| compound | symmetry | system | functional | remark | distance from Te to C (the nearest C among the neighbors of Te and of its starting site) [Å] | stretching force constant between Te and C (the nearest C among the neighbors of Te and of its starting site) [eV/Å²] | distance from Te to C (the 2nd nearest C among the neighbors of Te and of its starting site) [Å] | stretching force constant between Te and C (the 2nd nearest C among the neighbors of Te and of its starting site) [eV/Å²] | distance from Te to C (the 3rd to 4th nearest C among the neighbors of Te and of its starting site) [Å] | stretching force constant between Te and C (the 3rd to 4th nearest C among the neighbors of Te and of its starting site) [eV/Å²] |
|---|---|---|---|---|---|---|---|---|---|---|
| C | Fd-3m | Te on C's site, charge -1, 1 unpaired electron, Te relaxed off the site | HSE06 hybrid DFT | from a small supercell, whose images affect the defect strongly | 1.97 | 21.4 | 1.99 | 18.5 | 2.01 | 18.0 |